At the r²SCAN+rVV10 level, the reaction Y-O-H* + Ti(OMe)4 → Y-O-Ti(OMe)3* + MeOH (next cycle's ligand exchange; following O-H* + YCp3 → O-Y(C5H5)2* + CpH and then O-Y(C5H5)2* + H2O → O-Y(C5H5)(OH)* + CpH and then O-Y(C5H5)(OH)* + H2O → O-Y(OH)2* + CpH; the grafted Y is bonded to three O and one OH of the surface) on α-cristobalite SiO2(101) slab with 4.9 single Si–OH groups per square nanometer of surface (1.63 nm² surface cell) (remark: a surface group had already gained or lost an atom, unlike in the equation; the reference surface relaxed to a lower form; the starting fragment isn't quite the equation's) shows a ΔZPE‡ relative to the adsorbed pre-reaction complex of -0.09 eV, a ZPE correction to the TS energy (relative to separated reactants) of -0.01 eV, a zero-point energy correction to the adsorption energy before reaction of 0.07 eV and a ZPE contribution to ΔE_rxn (separated products relative to separated reactants) of 0.04 eV.
At the HSE06 ΔSCF on r²SCAN+rVV10 geometries level, a Si atom (in Cl2Si; bonded to 2 Cl, and to 2 O of the surface) of the adsorbed product of the step SiCl3* → SiCl2* + Cl* (earlier: Si2Cl6 dissociates at its bond to SiCl3; SiCl3 = trichlorosilyl) on pristine (-111) facet of m-HfO2 (coverage 0.76 × 10¹⁴ cm⁻²) (remark: its lab check passed, but had no case like this; the product may have lower forms) shows a BE(Si 2p3/2) relative to E_vac of the surface prior to adsorption (single-line experimental calibration) of 108.38 eV.